gaseous RhCl(CO)2, 10 Pa in 100 Pa of N2; ωB97M-V//PBE0-D3(BJ) (remark: not checked against measurements); log10 of the equilibrium fraction of formula units that are monomers (100 °C) -10.3; log10 of the equilibrium fraction of formula units that are monomers (200 °C) -6.6; log10 of the equilibrium fraction of formula units that are monomers (300 °C) -4.2; log10 of the equilibrium fraction of formula units that are monomers (400 °C) -2.5
gaseous WOCl4, 10 Pa in 100 Pa of N2; ωB97M(2)//PBE0-D3(BJ) (remark: not checked against measurements); log10 of the equilibrium fraction of formula units that are monomers (100 °C) 0.0; log10 of the equilibrium fraction of formula units that are monomers (200 °C) 0.0; log10 of the equilibrium fraction of formula units that are monomers (300 °C) 0.0; log10 of the equilibrium fraction of formula units that are monomers (400 °C) 0.0
gaseous ScCl3, 10 Pa in 100 Pa of N2; ωB97M(2)//PBE0-D3(BJ) (remark: not checked against measurements); log10 of the equilibrium fraction of formula units that are monomers (100 °C) -8.3; log10 of the equilibrium fraction of formula units that are monomers (200 °C) -5.2; log10 of the equilibrium fraction of formula units that are monomers (300 °C) -3.1; log10 of the equilibrium fraction of formula units that are monomers (400 °C) -1.7
gaseous TiBr4, 10 Pa in 100 Pa of N2; PBE0-D3(BJ) (remark: not checked against measurements); log10 of the equilibrium fraction of formula units that are monomers (100 °C) 0.0; log10 of the equilibrium fraction of formula units that are monomers (200 °C) 0.0; log10 of the equilibrium fraction of formula units that are monomers (300 °C) 0.0; log10 of the equilibrium fraction of formula units that are monomers (400 °C) 0.0